DFT results

Q: What does r2SCAN give for Al2InAs3 (Cmc21)?
A: The hole conductivity effective mass (directional harmonic mean) is 0.265 m_0, the Hill shear modulus is 38.18 GPa, the E_VRH is 96.83 GPa, the formation energy referenced to the P63mc phases of InAs and AlAs is -0.822 meV per atom, the νH is 0.268 and the empirically predicted hardness HV is 5.765 GPa.

Q: What does PBEsol+DMFT give for tetragonal Ta3VW2 (P4/mmm, tetragonal)?
A: The largest local d moment surviving at long times in the paramagnet is 0.572 Bohr magnetons, the largest unscreened (instantaneous) d-shell local moment is 1.942 Bohr magnetons and the quasiparticle mass enhancement 1/Z is 1.201.

Task: estimate the r2SCAN+rVV10 result for a neutral Cu-on-Ti antisite in trigonal Ti3Cu4Ge2 (P31m, trigonal) (27-atom cell).
Answer: density of states within about 0.4 eV of the Fermi energy 0.514 states/eV per atom

Q: What does SOGGA give for a neutral O interstitial in Cs2Li4AsSb (Pmm2) (32-atom cell, from the pure elements)?
A: The defect formation enthalpy ΔHf is -2.51 eV.